titanium(III) nitride (Fm-3m, #225), freestanding 1.06-nm-thick (100)-oriented thin film, slab of 5 atomic layers, ordered Cl adlayer (5.6 atoms/nm²) on the top surface / r2SCAN (remark: not checked against measurements) / adsorption energy per Cl atom relative to ½ Cl2 (negative = bound, no ZPE) -2.41 eV